According to TPSS, ordered CdSe0.8Te0.2 [I4/mmm] has a volume of 24.4 Å³ per atom. According to CHGNet 0.3.0 (machine-learned potential), UNi2B2C [I4/mmm] (+2.25% uniaxial strain along [110]) has a volume of 10.7 Å³ per atom. At the DFT-r2SCAN level, CdZnSeTe [P4/nmm] shows a volume of 23.3 Å³ per atom. According to PET-OMAD-S (machine-learned potential), Mg2PbZnTe4 [Cm] has an energy of formation of -0.51 eV per atom. At the DFT-PBEsol level, MnGaAl3 [Imma] (+0.75% biaxial strain in the (001) plane) shows a net moment of 0.12 μB per atom. According to DFT-HSE06, Ag2VPO6 [C2/m] (-1% biaxial strain in the (100) plane) has a calculated smallest direct gap of 3.457 eV, an energy relative to the unstrained cell of 1.889 meV/atom and a mean in-plane stress, positive in tension of -1.936 GPa. According to SCAN+rVV10, Ti2Ni3Cu3 [R32] has a density of states within about 0.2 eV of the Fermi level of 0.479 states/eV per atom. According to DFT-r2SCAN, MoNi5 [P-62m] (remark: doubtful: it includes the strain energy of another functional's geometry) has an energy of formation of 0.01 eV per atom. At the DFT-HSE06 level, Sn3Si3P8 [Pm] shows a density of states within about 0.4 eV of the Fermi level of 0.081 states/eV per atom. According to PET-OMAD-S (machine-learned potential), Sn3SeTe2 [P-3m1] (+0.5% uniaxial strain along [0001]) has a volume of 29.4 Å³ per atom. At the PET-OMat-S (machine-learned potential) level, Cu2SnTe3 [Imm2] (at 3 GPa) shows a volume of 27.8 Å³ per atom. According to AM05, NiPd2CuSn4 [C2/m] has a density of states within about 0.2 eV of the Fermi level of 0.470 states/eV per atom.